First-principles data

When a neutral Al vacancy (4-fold site) in NiAl2O4 (Imma) (28-atom cell) is calculated with WC, the total spin magnetic moment of the cell is 5 μB and the largest on-site spin moment is 1.030 μB.

When Sn substituting for V in V2OF4 (P-1) (1 in 8) is calculated with r2SCAN+D3(BJ)-ATM, the total spin magnetic moment of the cell is 13 μB and the largest on-site spin moment is 1.704 μB.